gas-phase dissociative ionization e⁻ + InH2(NEtMe) → InH(NEtMe)⁺ + H + 2 e⁻ | PBE0-D3(BJ)//ωB97X-D3(BJ) (remark: not checked against measurements) | thermochemical reaction threshold ΔE(0 K) 9.13 eV
In on Ge's site in free-standing monolayer GeSe (puckered) | rev-vdW-DF2 (remark: such values missed their lab check) | (+1/0) charge transition level above the VBM 0.07 eV | (+1/0) charge transition level below the CBM 1.12 eV | charge-state transition energy E(+1/0) on the absolute vacuum scale -4.64 eV | (0/-1) charge transition level above the VBM 0.43 eV | (0/-1) charge transition level below the CBM 0.76 eV | charge-state transition energy E(0/-1) on the absolute vacuum scale -4.29 eV
bixbyite In₂O₃ (space group Ia3̄), (Mg_In–V_In) defect complex, charge 0, spin 1, on the In site with 6 O at a mean 2.18 Å and the In site with 6 O at a mean 2.19 Å, about C1 symmetry, nucleus: O with 1 O at 1.21 Å, with the most spin | DFT-HSE06 | smallest-magnitude principal value of the ¹⁷O hyperfine tensor 49.3 MHz | oxygen-17 hyperfine interaction tensor eigenvalue with the middle absolute value -84.9 MHz | largest-magnitude principal value of the ¹⁷O hyperfine tensor -86.7 MHz | core-polarization contribution to the ¹⁷O isotropic hyperfine coupling constant 73.0 MHz
Ti(NH₂)Br₃* → Ti(HBr)(NH)Br₂* on N/Ti-terminated TiN(100) | RPBE//rev-vdW-DF2 (remark: this method puts whole depositions too far uphill) | reaction energy E_rxn, non-interacting separate adsorbates 2.30 eV